## gaseous PtO, name: platinum monoxide
G0W0@ωB97X-D3(BJ)//ωB97X-D3(BJ) results
remark: not checked against measurements
negative of the energy of occupied level 7 relative to vacuum, counted from the highest, degenerate levels grouped: 14.5 eV
negative of the energy of occupied level 8 relative to vacuum, counted from the highest, degenerate levels grouped: 15.0 eV
negative of the energy of occupied level 9 relative to vacuum, counted from the highest, degenerate levels grouped: 15.5 eV
negative of the energy of occupied level 10 relative to vacuum, counted from the highest, degenerate levels grouped: 28.2 eV
negative of the energy of occupied level 11 relative to vacuum, counted from the highest, degenerate levels grouped: 30.5 eV

## gaseous Si(nPr)Cl, name: chloro(propyl)silicon
G0W0@ωB97X-D3(BJ)//ωB97X-D3(BJ) results
negative of the energy of occupied level 7 relative to vacuum, counted from the highest, degenerate levels grouped: 15.5 eV
negative of the energy of occupied level 8 relative to vacuum, counted from the highest, degenerate levels grouped: 16.5 eV
negative of the energy of occupied level 9 relative to vacuum, counted from the highest, degenerate levels grouped: 19.9 eV

## gaseous Ru(acac)(cod), name: (acetylacetonato)(1,5-cyclooctadiene)ruthenium
G0W0@ωB97X-D3(BJ)//ωB97X-D3(BJ) results
remark: not checked against measurements
negative of the energy of occupied level 7 relative to vacuum, counted from the highest, degenerate levels grouped: 8.3 eV
negative of the energy of occupied level 8 relative to vacuum, counted from the highest, degenerate levels grouped: 8.8 eV
negative of the energy of occupied level 9 relative to vacuum, counted from the highest, degenerate levels grouped: 8.9 eV
negative of the energy of occupied level 10 relative to vacuum, counted from the highest, degenerate levels grouped: 9.0 eV
negative of the energy of occupied level 11 relative to vacuum, counted from the highest, degenerate levels grouped: 9.2 eV
negative of the energy of occupied level 12 relative to vacuum, counted from the highest, degenerate levels grouped: 10.3 eV

## gaseous TaCpCl4, name: tetrachloro(cyclopentadienyl)tantalum
G0W0@ωB97X-D3(BJ)//ωB97X-D3(BJ) results
remark: not checked against measurements
negative of the energy of occupied level 7 relative to vacuum, counted from the highest, degenerate levels grouped: 13.0 eV
negative of the energy of occupied level 8 relative to vacuum, counted from the highest, degenerate levels grouped: 13.3 eV
negative of the energy of occupied level 9 relative to vacuum, counted from the highest, degenerate levels grouped: 14.7 eV
negative of the energy of occupied level 10 relative to vacuum, counted from the highest, degenerate levels grouped: 15.4 eV
negative of the energy of occupied level 11 relative to vacuum, counted from the highest, degenerate levels grouped: 15.4 eV
negative of the energy of occupied level 12 relative to vacuum, counted from the highest, degenerate levels grouped: 19.1 eV

## gaseous Ga(NMe3), name: (trimethylamine)gallium
G0W0@ωB97X-D3(BJ)//ωB97X-D3(BJ) results
remark: not checked against measurements
negative of the energy of occupied level 7 relative to vacuum, counted from the highest, degenerate levels grouped: 13.9 eV
negative of the energy of occupied level 8 relative to vacuum, counted from the highest, degenerate levels grouped: 14.7 eV
negative of the energy of occupied level 9 relative to vacuum, counted from the highest, degenerate levels grouped: 16.6 eV
negative of the energy of occupied level 10 relative to vacuum, counted from the highest, degenerate levels grouped: 17.0 eV
negative of the energy of occupied level 11 relative to vacuum, counted from the highest, degenerate levels grouped: 20.4 eV
negative of the energy of occupied level 12 relative to vacuum, counted from the highest, degenerate levels grouped: 23.6 eV

## gaseous P(vinyl)2, name: divinylphosphorus
G0W0@ωB97X-D3(BJ)//ωB97X-D3(BJ) results
remark: not checked against measurements
negative of the energy of occupied level 7 relative to vacuum, counted from the highest, degenerate levels grouped: 11.8 eV
negative of the energy of occupied level 8 relative to vacuum, counted from the highest, degenerate levels grouped: 12.2 eV
negative of the energy of occupied level 9 relative to vacuum, counted from the highest, degenerate levels grouped: 13.9 eV
negative of the energy of occupied level 10 relative to vacuum, counted from the highest, degenerate levels grouped: 14.2 eV
negative of the energy of occupied level 11 relative to vacuum, counted from the highest, degenerate levels grouped: 15.6 eV
negative of the energy of occupied level 12 relative to vacuum, counted from the highest, degenerate levels grouped: 16.2 eV

## gaseous HNMe2, name: dimethylamine
G0W0@ωB97X-D3(BJ)//ωB97X-D3(BJ) results
negative of the energy of occupied level 7 relative to vacuum, counted from the highest, degenerate levels grouped: 16.9 eV

## gaseous AsMe2(OiPr), name: isopropoxydimethylarsine
G0W0@ωB97X-D3(BJ)//ωB97X-D3(BJ) results
negative of the energy of occupied level 7 relative to vacuum, counted from the highest, degenerate levels grouped: 13.9 eV
negative of the energy of occupied level 8 relative to vacuum, counted from the highest, degenerate levels grouped: 14.5 eV
negative of the energy of occupied level 9 relative to vacuum, counted from the highest, degenerate levels grouped: 14.9 eV
negative of the energy of occupied level 10 relative to vacuum, counted from the highest, degenerate levels grouped: 15.4 eV
negative of the energy of occupied level 11 relative to vacuum, counted from the highest, degenerate levels grouped: 15.8 eV
negative of the energy of occupied level 12 relative to vacuum, counted from the highest, degenerate levels grouped: 18.1 eV

## gaseous IrCp(NMe3), name: (cyclopentadienyl)(trimethylamine)iridium
G0W0@ωB97X-D3(BJ)//ωB97X-D3(BJ) results
remark: not checked against measurements
negative of the energy of occupied level 7 relative to vacuum, counted from the highest, degenerate levels grouped: 8.9 eV
negative of the energy of occupied level 8 relative to vacuum, counted from the highest, degenerate levels grouped: 9.3 eV
negative of the energy of occupied level 9 relative to vacuum, counted from the highest, degenerate levels grouped: 9.7 eV
negative of the energy of occupied level 10 relative to vacuum, counted from the highest, degenerate levels grouped: 11.3 eV
negative of the energy of occupied level 11 relative to vacuum, counted from the highest, degenerate levels grouped: 12.5 eV
negative of the energy of occupied level 12 relative to vacuum, counted from the highest, degenerate levels grouped: 12.9 eV

## gaseous Hf(GeH3)(NMe2)3, name: tris(dimethylamido)(germyl)hafnium
G0W0@ωB97X-D3(BJ)//ωB97X-D3(BJ) results
remark: not checked against measurements
negative of the energy of occupied level 7 relative to vacuum, counted from the highest, degenerate levels grouped: 14.0 eV
negative of the energy of occupied level 8 relative to vacuum, counted from the highest, degenerate levels grouped: 15.2 eV
negative of the energy of occupied level 9 relative to vacuum, counted from the highest, degenerate levels grouped: 15.5 eV
negative of the energy of occupied level 10 relative to vacuum, counted from the highest, degenerate levels grouped: 15.6 eV
negative of the energy of occupied level 11 relative to vacuum, counted from the highest, degenerate levels grouped: 16.2 eV
negative of the energy of occupied level 12 relative to vacuum, counted from the highest, degenerate levels grouped: 16.8 eV

## gaseous NHF2, name: difluoroamine
G0W0@ωB97X-D3(BJ)//ωB97X-D3(BJ) results
remark: not checked against measurements
negative of the energy of occupied level 7 relative to vacuum, counted from the highest, degenerate levels grouped: 20.5 eV
negative of the energy of occupied level 8 relative to vacuum, counted from the highest, degenerate levels grouped: 27.5 eV
negative of the energy of occupied level 9 relative to vacuum, counted from the highest, degenerate levels grouped: 38.3 eV
negative of the energy of occupied level 10 relative to vacuum, counted from the highest, degenerate levels grouped: 40.6 eV

## gaseous W(NtBu)(NMe2)2, name: (tert-butylimido)bis(dimethylamido)tungsten
G0W0@ωB97X-D3(BJ)//ωB97X-D3(BJ) results
remark: not checked against measurements
negative of the energy of occupied level 7 relative to vacuum, counted from the highest, degenerate levels grouped: 12.0 eV
negative of the energy of occupied level 8 relative to vacuum, counted from the highest, degenerate levels grouped: 12.4 eV
negative of the energy of occupied level 9 relative to vacuum, counted from the highest, degenerate levels grouped: 12.9 eV
negative of the energy of occupied level 10 relative to vacuum, counted from the highest, degenerate levels grouped: 13.0 eV
negative of the energy of occupied level 11 relative to vacuum, counted from the highest, degenerate levels grouped: 13.4 eV
negative of the energy of occupied level 12 relative to vacuum, counted from the highest, degenerate levels grouped: 13.8 eV

## gaseous ScCl2(OEt), name: dichloro(ethoxo)scandium
G0W0@ωB97X-D3(BJ)//ωB97X-D3(BJ) results
remark: not checked against measurements
negative of the energy of occupied level 7 relative to vacuum, counted from the highest, degenerate levels grouped: 14.0 eV
negative of the energy of occupied level 8 relative to vacuum, counted from the highest, degenerate levels grouped: 14.9 eV
negative of the energy of occupied level 9 relative to vacuum, counted from the highest, degenerate levels grouped: 16.3 eV
negative of the energy of occupied level 10 relative to vacuum, counted from the highest, degenerate levels grouped: 16.7 eV
negative of the energy of occupied level 11 relative to vacuum, counted from the highest, degenerate levels grouped: 20.8 eV
negative of the energy of occupied level 12 relative to vacuum, counted from the highest, degenerate levels grouped: 23.9 eV

## gaseous AsH(NEtMe)2, name: bis(ethylmethylamino)arsine
G0W0@ωB97X-D3(BJ)//ωB97X-D3(BJ) results
negative of the energy of occupied level 7 relative to vacuum, counted from the highest, degenerate levels grouped: 13.8 eV
negative of the energy of occupied level 8 relative to vacuum, counted from the highest, degenerate levels grouped: 14.2 eV
negative of the energy of occupied level 9 relative to vacuum, counted from the highest, degenerate levels grouped: 14.8 eV
negative of the energy of occupied level 10 relative to vacuum, counted from the highest, degenerate levels grouped: 15.3 eV
negative of the energy of occupied level 11 relative to vacuum, counted from the highest, degenerate levels grouped: 15.8 eV
negative of the energy of occupied level 12 relative to vacuum, counted from the highest, degenerate levels grouped: 16.2 eV

## gaseous IO, name: iodine monoxide
G0W0@ωB97X-D3(BJ)//ωB97X-D3(BJ) results
remark: not checked against measurements
negative of the energy of occupied level 7 relative to vacuum, counted from the highest, degenerate levels grouped: 13.9 eV
negative of the energy of occupied level 8 relative to vacuum, counted from the highest, degenerate levels grouped: 14.4 eV
negative of the energy of occupied level 9 relative to vacuum, counted from the highest, degenerate levels grouped: 21.2 eV
negative of the energy of occupied level 10 relative to vacuum, counted from the highest, degenerate levels grouped: 21.9 eV
negative of the energy of occupied level 11 relative to vacuum, counted from the highest, degenerate levels grouped: 29.4 eV
negative of the energy of occupied level 12 relative to vacuum, counted from the highest, degenerate levels grouped: 30.8 eV

## gaseous SiMe3(NCO), name: (isocyanato)trimethylsilane
G0W0@ωB97X-D3(BJ)//ωB97X-D3(BJ) results
negative of the energy of occupied level 7 relative to vacuum, counted from the highest, degenerate levels grouped: 15.2 eV
negative of the energy of occupied level 8 relative to vacuum, counted from the highest, degenerate levels grouped: 15.7 eV
negative of the energy of occupied level 9 relative to vacuum, counted from the highest, degenerate levels grouped: 17.0 eV
negative of the energy of occupied level 10 relative to vacuum, counted from the highest, degenerate levels grouped: 19.3 eV

## gaseous TeBr3, name: tellurium tribromide
G0W0@ωB97X-D3(BJ)//ωB97X-D3(BJ) results
remark: not checked against measurements
negative of the energy of occupied level 7 relative to vacuum, counted from the highest, degenerate levels grouped: 11.3 eV
negative of the energy of occupied level 8 relative to vacuum, counted from the highest, degenerate levels grouped: 11.8 eV
negative of the energy of occupied level 9 relative to vacuum, counted from the highest, degenerate levels grouped: 12.3 eV
negative of the energy of occupied level 10 relative to vacuum, counted from the highest, degenerate levels grouped: 12.9 eV
negative of the energy of occupied level 11 relative to vacuum, counted from the highest, degenerate levels grouped: 13.7 eV
negative of the energy of occupied level 12 relative to vacuum, counted from the highest, degenerate levels grouped: 13.9 eV

## gaseous Rh(Me-amd)(cod), name: (1,5-cyclooctadiene)(N,N'-dimethylacetamidinato)rhodium
G0W0@ωB97X-D3(BJ)//ωB97X-D3(BJ) results
remark: not checked against measurements
negative of the energy of occupied level 7 relative to vacuum, counted from the highest, degenerate levels grouped: 10.4 eV
negative of the energy of occupied level 8 relative to vacuum, counted from the highest, degenerate levels grouped: 10.9 eV
negative of the energy of occupied level 9 relative to vacuum, counted from the highest, degenerate levels grouped: 11.2 eV
negative of the energy of occupied level 10 relative to vacuum, counted from the highest, degenerate levels grouped: 11.6 eV
negative of the energy of occupied level 11 relative to vacuum, counted from the highest, degenerate levels grouped: 12.2 eV
negative of the energy of occupied level 12 relative to vacuum, counted from the highest, degenerate levels grouped: 12.3 eV

## gaseous Rh(iPr-amd)(CO), name: carbonyl(N,N'-diisopropylacetamidinato)rhodium
G0W0@ωB97X-D3(BJ)//ωB97X-D3(BJ) results
remark: not checked against measurements
negative of the energy of occupied level 7 relative to vacuum, counted from the highest, degenerate levels grouped: 11.2 eV
negative of the energy of occupied level 8 relative to vacuum, counted from the highest, degenerate levels grouped: 11.6 eV
negative of the energy of occupied level 9 relative to vacuum, counted from the highest, degenerate levels grouped: 12.3 eV
negative of the energy of occupied level 10 relative to vacuum, counted from the highest, degenerate levels grouped: 12.5 eV
negative of the energy of occupied level 11 relative to vacuum, counted from the highest, degenerate levels grouped: 12.8 eV
negative of the energy of occupied level 12 relative to vacuum, counted from the highest, degenerate levels grouped: 12.9 eV

## gaseous W(OH)3, name: trihydroxotungsten
G0W0@ωB97X-D3(BJ)//ωB97X-D3(BJ) results
remark: not checked against measurements; a ground state's spin is unsure
negative of the energy of occupied level 7 relative to vacuum, counted from the highest, degenerate levels grouped: 16.6 eV
negative of the energy of occupied level 8 relative to vacuum, counted from the highest, degenerate levels grouped: 16.9 eV
negative of the energy of occupied level 9 relative to vacuum, counted from the highest, degenerate levels grouped: 17.3 eV
negative of the energy of occupied level 10 relative to vacuum, counted from the highest, degenerate levels grouped: 30.5 eV

## gaseous Rh(allyl), name: (allyl)rhodium
G0W0@ωB97X-D3(BJ)//ωB97X-D3(BJ) results
remark: not checked against measurements
negative of the energy of occupied level 7 relative to vacuum, counted from the highest, degenerate levels grouped: 12.9 eV
negative of the energy of occupied level 8 relative to vacuum, counted from the highest, degenerate levels grouped: 13.7 eV
negative of the energy of occupied level 9 relative to vacuum, counted from the highest, degenerate levels grouped: 14.4 eV
negative of the energy of occupied level 10 relative to vacuum, counted from the highest, degenerate levels grouped: 16.1 eV
negative of the energy of occupied level 11 relative to vacuum, counted from the highest, degenerate levels grouped: 18.4 eV
negative of the energy of occupied level 12 relative to vacuum, counted from the highest, degenerate levels grouped: 21.4 eV

## gaseous Cr(acac)3, name: tris(acetylacetonato)chromium
G0W0@ωB97X-D3(BJ)//ωB97X-D3(BJ) results
remark: not checked against measurements
negative of the energy of occupied level 7 relative to vacuum, counted from the highest, degenerate levels grouped: 9.9 eV
negative of the energy of occupied level 8 relative to vacuum, counted from the highest, degenerate levels grouped: 10.7 eV
negative of the energy of occupied level 9 relative to vacuum, counted from the highest, degenerate levels grouped: 10.9 eV
negative of the energy of occupied level 10 relative to vacuum, counted from the highest, degenerate levels grouped: 11.0 eV
negative of the energy of occupied level 11 relative to vacuum, counted from the highest, degenerate levels grouped: 11.9 eV
negative of the energy of occupied level 12 relative to vacuum, counted from the highest, degenerate levels grouped: 12.4 eV

## gaseous RhH(CO)4, name: tetracarbonylhydridorhodium
G0W0@ωB97X-D3(BJ)//ωB97X-D3(BJ) results
remark: not checked against measurements
negative of the energy of occupied level 7 relative to vacuum, counted from the highest, degenerate levels grouped: 16.8 eV
negative of the energy of occupied level 8 relative to vacuum, counted from the highest, degenerate levels grouped: 19.2 eV
negative of the energy of occupied level 9 relative to vacuum, counted from the highest, degenerate levels grouped: 19.7 eV
negative of the energy of occupied level 10 relative to vacuum, counted from the highest, degenerate levels grouped: 35.3 eV

## gaseous WO(NH2), name: amidooxotungsten
G0W0@ωB97X-D3(BJ)//ωB97X-D3(BJ) results
remark: not checked against measurements
negative of the energy of occupied level 7 relative to vacuum, counted from the highest, degenerate levels grouped: 12.0 eV
negative of the energy of occupied level 8 relative to vacuum, counted from the highest, degenerate levels grouped: 12.4 eV
negative of the energy of occupied level 9 relative to vacuum, counted from the highest, degenerate levels grouped: 12.5 eV
negative of the energy of occupied level 10 relative to vacuum, counted from the highest, degenerate levels grouped: 14.8 eV
negative of the energy of occupied level 11 relative to vacuum, counted from the highest, degenerate levels grouped: 17.1 eV
negative of the energy of occupied level 12 relative to vacuum, counted from the highest, degenerate levels grouped: 26.6 eV